We ran r2SCAN+SOC on V_Nb[0] (site 2 of 3) in Nb10Si7 (space group #162) (34 atoms/cell) (remark: doubtful: the average over energy may be far from the value at the Fermi level itself, and can even change the other way) and found that its D(E) averaged from about 0.4 eV below to about 0.4 eV above EF is 0.473 states/eV per atom.